First-principles data

Compound & Space group & Functional & Shear modulus μ [GPa] & Young's modulus (Y) [GPa] \\
\hline
BaBeTe$_2$ & #122 & r²SCAN+rVV10 & 20 & 50 \\
AsLaORh & #129 & r2SCAN meta-GGA & 44 & 115 \\
MgCo2Ge2 & I4/mmm & r2SCAN meta-GGA & 41 & 112 \\
N$_3$PSr$_2$ & #64 & r²SCAN+rVV10 & 67 & 168 \\
S$_3$SbV & #148 & r²SCAN+rVV10 & 18 & 46 \\
Cu$_6$HgIn$_6$O$_{14}$Sr & #148 & DFT (PBEsol) & 33 & 92 \\
N$_{16}$Nb$_3$Zr$_{13}$ & #221 & DFT (PBEsol) & 156 & 395 \\
H$_2$Mg$_3$Mo$_2$N$_8$W$_2$ & #164 & r²SCAN+rVV10 & 136 & 322 \\